Simulation summary

GGA-PBE gives AlPb3 (space group Pm-3m) (remark: doubtful: the cell and its end members may not have kept one structure) a mixing enthalpy (reference states: Pb and Al, both in space group Fm$\bar{3}$m) of 181.1 meV per atom.